Computed values

When PtZr2Se6 [P-31m] is calculated with r²SCAN+rVV10, the electron effective mass in the lightest direction is 0.79 mₑ, the heaviest principal electron mass is 3.60 mₑ, the interband spacing to the next-higher band at the electron band edge is 0.00 eV, the minimum interband spacing to the next-higher band over near-edge electron states is 0.00 eV, the magnitude of the exchange splitting of the conduction band edge is 0.00 eV and the minimum eigenvalue of the hole effective-mass tensor is 0.48 mₑ.
When V3O7 [Pmm2] is calculated with r²SCAN+U+rVV10 (remark: the magnetic order is undecided), the magnetic moment is 0.1 μB/atom.